Calculated properties

DFT-HSE06 gives Ir incorporated on the As sublattice (Ir_As) in CaIn2As2O7 [R32] (1 in 6) a calculated largest Eg near the Fermi energy of 2.991 eV and a calculated E_LUMO − E_HOMO of 2.991 eV.
DD-RSH-CAM predicts that ScZn3GaO6 [R3m] has a calculated largest Eg near the Fermi energy of 5.005 eV and a calculated E_LUMO − E_HOMO of 5.005 eV.
DFT-HSE06 gives In4Ga2PAs5 [P1] a calculated largest Eg near the Fermi energy of 0.655 eV and a calculated E_LUMO − E_HOMO of 0.655 eV.
vdW-DF-cx gives La incorporated on the Y sublattice (La_Y) in Y6MoO12 [R-3] (8.33% La) a calculated largest Eg near the Fermi energy of 2.426 eV and a calculated E_LUMO − E_HOMO of 2.426 eV.
WC gives As incorporated on the S sublattice (As_S) in NaBaAgSnS4 [I-4] (25% As) a calculated largest Eg near the Fermi energy of 0.899 eV and a calculated E_LUMO − E_HOMO of 0.000 eV.
r2SCAN0 predicts that a neutral Mg monovacancy (V_Mg) in MgAg2SiS4 [I-42m] (32-atom cell) (remark: doubtful: the moment doesn't fit the electron count, so bands are partly filled on this k-mesh) has a calculated largest Eg near the Fermi energy of 2.339 eV, a calculated E_LUMO − E_HOMO of 0.000 eV, a total magnetic moment per cell of 1.5 μB and a maximum site-projected spin moment of 0.118 μB.
SCAN gives YInAl6N8 [Pm] a calculated largest Eg near the Fermi energy of 2.375 eV and a calculated E_LUMO − E_HOMO of 2.375 eV.
PBEsol+U gives neutral antisite Li on the Na sublattice (Li_Na) in NaLiMnS2 [P1] (30-atom cell) a calculated largest Eg near the Fermi energy of 2.616 eV and a calculated E_LUMO − E_HOMO of 2.616 eV.
DD-r2SCANH gives Ca substituting for Ba (7-fold site) in orthorhombic Ba2SiO4 [Pnma] (1 in 8) a calculated largest Eg near the Fermi energy of 7.973 eV and a calculated E_LUMO − E_HOMO of 7.973 eV.
DFT-r2SCAN predicts that a neutral Ga vacancy (next to 4 As) in Ga3Al4PAs6 [Cm] (28-atom cell) has a calculated largest Eg near the Fermi energy of 1.467 eV and a calculated E_LUMO − E_HOMO of 0.000 eV.
r2SCAN+rVV10 gives Br substituting for Cl in KLiPdCl6 [P312] (1 in 36) a calculated largest Eg near the Fermi energy of 1.577 eV and a calculated E_LUMO − E_HOMO of 1.577 eV.
DFT-HSE06 predicts that a neutral Ge-on-Ca antisite in Ca6GeO8 [Fm-3m] (30-atom cell) has a calculated largest Eg near the Fermi energy of 2.800 eV and a calculated E_LUMO − E_HOMO of 2.800 eV.